DFT results

compound & symmetry & theory & remark & enthalpy of formation [eV/atom] \\
\hline
MgLaAuP2 & P3m1 & DFT (PBEsol) & - & -0.95 \\
Cd2Ni3Si & R-3m & DFT-LDA & doubtful: it includes the strain energy of another functional's geometry & -0.25 \\
AgAuAl2S4 & I-4 & r²SCAN+D3(BJ) & doubtful: it includes the strain energy of another functional's geometry & -0.86 \\
Ag3Al2GaS6 & P31m & DFT (r2SCAN) & - & -0.74 \\
Ru2CuAl3 & P4/mmm & rMS-RPBEl & doubtful: it includes the strain energy of another functional's geometry & -0.62 \\
orthorhombic Hf$_{4}$CN$_{3}$ & Pmmm & DFT (r2SCAN) & doubtful: two programs disagree under PBEsol & -1.75 \\
AlGeP & P3m1 & hybrid DFT (HSE06) & - & -0.43 \\
Pb2BiNbO6 & P4/mmm & optB88-vdW & doubtful: it includes the strain energy of another functional's geometry & -1.67 \\
cubic ScTiRe$_{4}$ & F$\bar{4}$3m & DFT (PBEsol) & - & -0.21 \\
cubic In$_{7}$AlAs$_{8}$ & F$\bar{4}$3m & PET-MAD-S 1.6+D3(BJ) (machine-learned potential) & - & -0.39 \\
Ta2Mo3Ni & R-3m & hybrid DFT (HSE06) & doubtful: it includes the strain energy of another functional's geometry & 0.04 \\
tetragonal ScNi$_{2}$Al & P4/mmm & hybrid DFT (HSE06) & doubtful: it includes the strain energy of another functional's geometry & -0.58 \\
monoclinic Tl$_{2}$SnZn$_{2}$Te$_{4}$ & C2/m & DFT (r2SCAN) & - & -0.38 \\
rhombohedral Ba$_{3}$Bi$_{2}$O$_{8}$ & R$\bar{3}$m & DFT (r2SCAN) & - & -1.92 \\
monoclinic LuScCF$_{2}$ & C2/m & rVV10 & - & -2.50 \\
tetragonal LaAu$_{2}$Ge$_{2}$ & I4/mmm & WC & - & -0.66 \\
hexagonal SrPdAg & P$\bar{6}$m2 & hybrid DFT (HSE06) & doubtful: it includes the strain energy of another functional's geometry & -0.44 \\
tetragonal MoNbAl$_{2}$ & P4/mmm & DFT (r2SCAN) & - & -0.23 \\
monoclinic CuHg$_{2}$GaTe$_{4}$ & Cm & hybrid DFT (HSE06) & - & -0.31 \\
cubic NaLi$_{2}$P & Fm$\bar{3}$m & vdW-DF-cx & - & -0.58 \\
trigonal Nb$_{3}$Co$_{2}$Cu & P$\bar{3}$m1 & PET-OMat-S (machine-learned potential) & - & 0.00 \\
trigonal Ta$_{3}$ZrW$_{2}$C$_{3}$ & P3m1 & r²SCAN+rVV10 & - & -0.47 \\
fluorite-type PtSn$_{2}$ & - & hybrid DFT (HSE06) & - & -0.53 \\
CdIn4Sb4Se & R3m & DFT (r2SCAN) & - & -0.33 \\